Computed values

With detailed balance with unit sticking on rev-vdW-DF2, we obtain for TiCl₃* on Al-terminated Al₃Ti(110) (remark: this method missed its lab check on binding energies) a log10(k_des/s⁻¹) at 200 °C of -9.6, a log10(k_des/s⁻¹) at 300 °C of -4.9 and a log10(k_des/s⁻¹) at 400 °C of -1.6.

With detailed balance with unit sticking on r2SCAN+rVV10//rev-vdW-DF2, we obtain for CH3OH adsorbed on W(110) (remark: the same calculation in rev-vdW-DF2 missed its lab check on binding energies) a log10(k_des/s⁻¹) at 200 °C of 5.6, a log10(k_des/s⁻¹) at 300 °C of 7.4 and a log10(k_des/s⁻¹) at 400 °C of 8.6.

With detailed balance with unit sticking on rev-vdW-DF2, we obtain for Al(Me-amd)(CH3)2 adsorbed on Ni(111) (Me-amd: N,N'-dimethylacetamidinate) (remark: this method missed its lab check on binding energies) a log10(k_des/s⁻¹) at 200 °C of 2.5, a log10(k_des/s⁻¹) at 300 °C of 5.7 and a log10(k_des/s⁻¹) at 400 °C of 7.9.

Calculations on Al(Me-amd)I2 adsorbed on Al/Ir-terminated IrAl(110) (Me-amd: N,N'-dimethylacetamidinate) with detailed balance with unit sticking on rev-vdW-DF2 (remark: this method missed its lab check on binding energies; an adsorbate has partly split; some starts fell apart, so it may be short-lived) yield a log10(k_des/s⁻¹) at 200 °C of -5.5, a log10(k_des/s⁻¹) at 300 °C of -0.9 and a log10(k_des/s⁻¹) at 400 °C of 2.4.

Calculations on SiH3F adsorbed on Si/Ti-terminated C54-TiSi2(131) (axes a < b < c) with detailed balance with unit sticking on r2SCAN+rVV10//rev-vdW-DF2 (remark: the same calculation in rev-vdW-DF2 missed its lab check on binding energies) yield a log10(k_des/s⁻¹) at 200 °C of 2.0, a log10(k_des/s⁻¹) at 300 °C of 4.5 and a log10(k_des/s⁻¹) at 400 °C of 6.3.

Calculations on adsorbed SiI₃N(C(CH₃)(NCH₃))(CH₃) on δ-Ni₂Si(100) (Ni termination, lattice parameters b < a < c) with detailed balance with unit sticking on optB88-vdW//rev-vdW-DF2 (remark: the same calculation in rev-vdW-DF2 missed its lab check on binding energies; a lower, chelated state may have been missed; some starts fell apart, so it may be short-lived) yield a log10(k_des/s⁻¹) at 200 °C of -1.6, a log10(k_des/s⁻¹) at 300 °C of 2.2 and a log10(k_des/s⁻¹) at 400 °C of 4.8.

With detailed balance with unit sticking on r2SCAN+rVV10//rev-vdW-DF2, we obtain for Cu(111) with adsorbed BHI₂ (remark: the same calculation in rev-vdW-DF2 missed its lab check on binding energies; some starts fell apart, so it may be short-lived) a log10(k_des/s⁻¹) at 200 °C of 7.8, a log10(k_des/s⁻¹) at 300 °C of 9.2 and a log10(k_des/s⁻¹) at 400 °C of 10.2.

With detailed balance with unit sticking on optB88-vdW//rev-vdW-DF2, we obtain for cyclo[CH₂CH₂CH₂CH₂CH₂CH₂CH₂CH₂](ads) on Rh(111) (remark: the same calculation in rev-vdW-DF2 missed its lab check on binding energies) a log10(k_des/s⁻¹) at 200 °C of 6.0, a log10(k_des/s⁻¹) at 300 °C of 7.8 and a log10(k_des/s⁻¹) at 400 °C of 9.1.

Calculations on O₂* on Si-terminated NbSi₂(101̄2) with detailed balance with unit sticking on RPBE//rev-vdW-DF2 (remark: the same calculation in rev-vdW-DF2 missed its lab check on binding energies; some starts fell apart, so it may be short-lived) yield a log10(k_des/s⁻¹) at 200 °C of -4.2, a log10(k_des/s⁻¹) at 300 °C of -0.6 and a log10(k_des/s⁻¹) at 400 °C of 1.9.

Calculations on CH₃I/ε-TaN(101̄1) (N-terminated surface) with detailed balance with unit sticking on r2SCAN+rVV10//rev-vdW-DF2 (remark: the same calculation in rev-vdW-DF2 missed its lab check on binding energies) yield a log10(k_des/s⁻¹) at 200 °C of -1.6, a log10(k_des/s⁻¹) at 300 °C of 1.3 and a log10(k_des/s⁻¹) at 400 °C of 3.3.

With detailed balance with unit sticking on RPBE//rev-vdW-DF2, we obtain for Ir(211) with adsorbed SiO (remark: the same calculation in rev-vdW-DF2 missed its lab check on binding energies) a log10(k_des/s⁻¹) at 200 °C of -18.0, a log10(k_des/s⁻¹) at 300 °C of -12.0 and a log10(k_des/s⁻¹) at 400 °C of -7.7.

Calculations on CpH adsorbed on Mo/Si-terminated tetragonal MoSi2(110) with detailed balance with unit sticking on optB88-vdW//rev-vdW-DF2 (remark: the same calculation in rev-vdW-DF2 missed its lab check on binding energies) yield a log10(k_des/s⁻¹) at 200 °C of 1.1, a log10(k_des/s⁻¹) at 300 °C of 4.1 and a log10(k_des/s⁻¹) at 400 °C of 6.2.

Calculations on Mo(110) with adsorbed SiCl₄ with detailed balance with unit sticking on optB88-vdW//rev-vdW-DF2 (remark: the same calculation in rev-vdW-DF2 missed its lab check on binding energies) yield a log10(k_des/s⁻¹) at 200 °C of 8.9, a log10(k_des/s⁻¹) at 300 °C of 10.0 and a log10(k_des/s⁻¹) at 400 °C of 10.7.

Calculations on Co(tmeda)Cl2 adsorbed on Co/Si-terminated CoSi(100) (tmeda: tetramethylethylenediamine) with detailed balance with unit sticking on RPBE//rev-vdW-DF2 (remark: the same calculation in rev-vdW-DF2 missed its lab check on binding energies) yield a log10(k_des/s⁻¹) at 200 °C of 9.7, a log10(k_des/s⁻¹) at 300 °C of 11.6 and a log10(k_des/s⁻¹) at 400 °C of 13.0.

With detailed balance with unit sticking on optB88-vdW//rev-vdW-DF2, we obtain for Al(N(CH3)2)2(acac) adsorbed on Al/Rh-terminated RhAl(110) (acac: acetylacetonate) (remark: the same calculation in rev-vdW-DF2 missed its lab check on binding energies) a log10(k_des/s⁻¹) at 200 °C of -1.9, a log10(k_des/s⁻¹) at 300 °C of 2.3 and a log10(k_des/s⁻¹) at 400 °C of 5.3.

With detailed balance with unit sticking on optB88-vdW//rev-vdW-DF2, we obtain for Ru(EtCp)2 adsorbed on Ru(10-15) (remark: the same calculation in rev-vdW-DF2 missed its lab check on binding energies) a log10(k_des/s⁻¹) at 200 °C of -14.6, a log10(k_des/s⁻¹) at 300 °C of -9.0 and a log10(k_des/s⁻¹) at 400 °C of -5.1.

Calculations on SiH3N(CH3)2 adsorbed on Si-terminated IrSi(011) (axes b < a < c) with detailed balance with unit sticking on rev-vdW-DF2 (remark: this method missed its lab check on binding energies; a pose with a barely broken bond is lower; some starts fell apart, so it may be short-lived) yield a log10(k_des/s⁻¹) at 200 °C of 2.9, a log10(k_des/s⁻¹) at 300 °C of 5.5 and a log10(k_des/s⁻¹) at 400 °C of 7.2.

With detailed balance with unit sticking on rev-vdW-DF2, we obtain for SiH3I adsorbed on Ni/Si-terminated NiSi(010) (axes b < a < c) (remark: this method missed its lab check on binding energies; some starts fell apart, so it may be short-lived) a log10(k_des/s⁻¹) at 200 °C of 4.6, a log10(k_des/s⁻¹) at 300 °C of 6.7 and a log10(k_des/s⁻¹) at 400 °C of 8.2.

Calculations on AlH2(Me-amd) adsorbed on Al/Ni-terminated NiAl(110) (Me-amd: N,N'-dimethylacetamidinate) with detailed balance with unit sticking on rev-vdW-DF2 (remark: this method missed its lab check on binding energies) yield a log10(k_des/s⁻¹) at 200 °C of -4.7, a log10(k_des/s⁻¹) at 300 °C of -0.9 and a log10(k_des/s⁻¹) at 400 °C of 1.8.

Calculations on atomic F adsorbed on Mo/N-terminated β-Mo2N(001) with detailed balance with unit sticking on rev-vdW-DF2 (remark: this method missed its lab check on binding energies) yield a log10(k_des/s⁻¹) at 200 °C of -41.8, a log10(k_des/s⁻¹) at 300 °C of -32.0 and a log10(k_des/s⁻¹) at 400 °C of -25.1.

Calculations on AlH₂(CH₂CHCH₂)/CoAl(110) with mixed Al/Co termination with detailed balance with unit sticking on optB88-vdW//rev-vdW-DF2 (remark: the same calculation in rev-vdW-DF2 missed its lab check on binding energies; some starts fell apart, so it may be short-lived) yield a log10(k_des/s⁻¹) at 200 °C of -19.4, a log10(k_des/s⁻¹) at 300 °C of -13.2 and a log10(k_des/s⁻¹) at 400 °C of -8.8.

Calculations on CH₃CCC(CH₃)O* on Al-terminated RuAl(100) with detailed balance with unit sticking on optB88-vdW//rev-vdW-DF2 (remark: the same calculation in rev-vdW-DF2 missed its lab check on binding energies) yield a log10(k_des/s⁻¹) at 200 °C of -12.9, a log10(k_des/s⁻¹) at 300 °C of -7.3 and a log10(k_des/s⁻¹) at 400 °C of -3.4.

With detailed balance with unit sticking on optB88-vdW//rev-vdW-DF2, we obtain for TaI5 adsorbed on Al-terminated Al3Ta(110) (remark: the same calculation in rev-vdW-DF2 missed its lab check on binding energies; some starts fell apart, so it may be short-lived) a log10(k_des/s⁻¹) at 200 °C of -9.8, a log10(k_des/s⁻¹) at 300 °C of -5.0 and a log10(k_des/s⁻¹) at 400 °C of -1.7.

Calculations on SiH3I adsorbed on Si-terminated ZrSi2(021) (axes c < a < b) with detailed balance with unit sticking on optB88-vdW//rev-vdW-DF2 (remark: the same calculation in rev-vdW-DF2 missed its lab check on binding energies) yield a log10(k_des/s⁻¹) at 200 °C of 10.6, a log10(k_des/s⁻¹) at 300 °C of 11.5 and a log10(k_des/s⁻¹) at 400 °C of 12.1.